- gaseous BiCl, name: bismuth monochloride: binary-encounter-Bethe (BEB) theory on G0W0 levels//ωB97X-D3(BJ) (remark: not checked against measurements) total ionisation cross section σ_ion for 10 eV electrons 0.486 Å², total ionisation cross section σ_ion for 12 eV electrons 1.20 Å², total ionisation cross section σ_ion for 15 eV electrons 2.91 Å², total ionisation cross section σ_ion for 20 eV electrons 5.07 Å², total ionisation cross section σ_ion for 30 eV electrons 7.56 Å², total ionisation cross section σ_ion for 50 eV electrons 8.90 Å²
- amorphous ternary oxide containing indium and zinc in a mole ratio of 2 to 1, Zn atom (neighbours O at 1.96, 2.00, 2.06 and 2.14 Å; H at 1.67 Å; nearest metal In at 3.00 Å; 1.67 Å from the defect) at interstitial H (charge -1; as H on metal; nearest metals Zn at 1.7 Å, In at 1.9 Å, In at 2.7 Å, In at 3.1 Å and In at 3.2 Å): r2SCAN (remark: not checked against measurements; a learned potential made the glass; usually not the lowest form at this charge; without the cell's charged background, about 0.2 eV higher per unit of positive charge; with the core hole its sign may differ) initial-state Zn 1s core-level binding energy shift relative to the Zn average in the defect-free film -0.16 eV, initial-state Zn 1s core-level shift (CLS) from the same atom's binding energy in the pristine structure 0.14 eV